formula & symmetry & system & functional & remark & result & experiment \\
\hline
ordered TiTa₀.₅Nb₀.₅Co₆ & P4/mmm & +1.6% strain along the [100] axis, no transverse cell relaxation & GGA-PBEsol & - & average DOS within approximately ±0.4 eV of the Fermi level 1.288 states/eV per atom; strain energy 2.939 meV per atom; uniaxial stress (+ tensile, − compressive) 5.590 GPa & - \\
CrAu₅ & C2/m & uniaxial strain ∥ [001]: -2% & GGA-PBEsol & - & average DOS within approximately ±0.4 eV of the Fermi level 0.438 states/eV per atom; highest spin magnetic moment among all atomic sites 3.512 Bohr magnetons; strain energy 2.909 meV per atom; uniaxial stress (+ tensile, − compressive) -2.728 GPa & - \\
Ag₂Sn₃Pb & Pn-3m & with the lattice vectors of Cu₂Sn₃Pb & SCAN+rVV10 & doubtful & average DOS within approximately ±0.4 eV of the Fermi level 0.504 states/eV per atom & - \\
Ba₃Au₂Zn₂P₄ & P-3m1 & at 2 GPa & LDA & - & average DOS within approximately ±0.4 eV of the Fermi level 0.159 states/eV per atom & - \\
Ni9InSn2 & P4/mmm & - & GGA-PBEsol & - & average DOS within approximately ±0.4 eV of the Fermi level 1.046 states/eV per atom; degree of spin polarisation around E_F -5.54 %; highest spin magnetic moment among all atomic sites 0.075 Bohr magnetons & - \\
MnGeN₂ & R-3m & - & MS2 & not the ground state & average DOS within approximately ±0.4 eV of the Fermi level 0.218 states/eV per atom; highest spin magnetic moment among all atomic sites 2.642 Bohr magnetons & MnGeN2 (Pna21): ordered moment 3.5 μB (for Mn, 298 K) \\
Ba₂SrCu₃In₉ & Fmm2 & with the lattice vectors of Ba₂SrAu₃In₉ & HSE & - & average DOS within approximately ±0.4 eV of the Fermi level 0.388 states/eV per atom & - \\
Ta4MoSSe9 & R3m & +1.2% biaxial strain in the (0001) plane & r²SCAN+rVV10 & - & average DOS within approximately ±0.4 eV of the Fermi level 0.521 states/eV per atom; strain energy 4.320 meV per atom; avg. in-plane stress (+ = tension) 2.638 GPa & - \\
AlMn & P4/mmm & (001) in-plane biaxial strain of +2.4%, no out-of-plane cell relaxation & r²SCAN & not the ground state & average DOS within approximately ±0.4 eV of the Fermi level 1.130 states/eV per atom; highest spin magnetic moment among all atomic sites 2.880 Bohr magnetons & unstrained AlMn (τ, P4/mmm): ordered moment 1.94 μB (for Mn) \\
Ti₃TaMn₄ & C2/m & - & HSE & - & average DOS within approximately ±0.4 eV of the Fermi level 0.917 states/eV per atom & - \\
ScV₂B₆ & P6/mmm & - & GGA-PBEsol & - & average DOS within approximately ±0.4 eV of the Fermi level 0.296 states/eV per atom; VRH shear modulus G 250.9 GPa; Hill Young's modulus E_H 570.0 GPa; second-order elastic constant C11 651.8 GPa; second-order elastic constant C12 85.95 GPa; second-order elastic constant C13 112.5 GPa & - \\
Ni₆Al₅Ge & Cmmm & - & HSE & - & average DOS within approximately ±0.4 eV of the Fermi level 0.270 states/eV per atom & - \\
SrFeCr2O8 & P-3m1 & - & r²SCAN & - & average DOS within approximately ±0.4 eV of the Fermi level 0.242 states/eV per atom; degree of spin polarisation around E_F -99.51 %; highest spin magnetic moment among all atomic sites 3.783 Bohr magnetons & - \\
Cr₃Zn₃O₈ & R-3m & - & GGA-PBEsol & - & average DOS within approximately ±0.4 eV of the Fermi level 0.478 states/eV per atom; degree of spin polarisation around E_F 100 %; highest spin magnetic moment among all atomic sites 2.552 Bohr magnetons & - \\
HfVPb₃S₁₀ & P3m1 & with the lattice vectors of HfVSn₃S₁₀ & r²SCAN+D3(BJ) & - & average DOS within approximately ±0.4 eV of the Fermi level 0.235 states/eV per atom; degree of spin polarisation around E_F 69.22 %; highest spin magnetic moment among all atomic sites 1.480 Bohr magnetons & - \\
Ir₈Ni₃ & C2/m & at 5 GPa & r²SCAN & - & average DOS within approximately ±0.4 eV of the Fermi level 1.126 states/eV per atom & - \\
BaCuMnS₃ & P2₁/m & - & SOGGA & - & average DOS within approximately ±0.4 eV of the Fermi level 0.367 states/eV per atom; degree of spin polarisation around E_F 74.93 %; highest spin magnetic moment among all atomic sites 3.590 Bohr magnetons & - \\
ZrW₂MoSe₃S₅ & Pm & uniaxial strain ∥ [100]: +0.5% & rev-vdW-DF2 & - & average DOS within approximately ±0.4 eV of the Fermi level 0.313 states/eV per atom; strain energy 0.235 meV per atom; uniaxial stress (+ tensile, − compressive) 0.826 GPa & - \\
AgC₂S₂O₆F₆ & P-1 & - & SCAN+rVV10 & - & average DOS within approximately ±0.4 eV of the Fermi level 0.136 states/eV per atom & - \\
CoRh₃Bi₄P₄ & P1 & - & MGGAC & doubtful: the average over energy may be far from the value at the Fermi level itself, and can even change the other way & average DOS within approximately ±0.4 eV of the Fermi level 0.194 states/eV per atom & - \\
BaCuCrAs2 & I-4m2 & spins parallel & GGA-PBEsol & - & average DOS within approximately ±0.4 eV of the Fermi level 0.485 states/eV per atom; degree of spin polarisation around E_F 72.77 %; highest spin magnetic moment among all atomic sites 2.627 Bohr magnetons & - \\
Mg₅Ir₆Al & Immm & - & WC & - & average DOS within approximately ±0.4 eV of the Fermi level 0.707 states/eV per atom & - \\
SnPt₃S₄Se₄ & P3m1 & at 1 GPa & rev-vdW-DF2 & - & average DOS within approximately ±0.4 eV of the Fermi level 0.216 states/eV per atom & - \\
Al₆N₃P₂As & Pmm2 & at 16 GPa & TPSS & - & average DOS within approximately ±0.4 eV of the Fermi level 0.108 states/eV per atom & - \\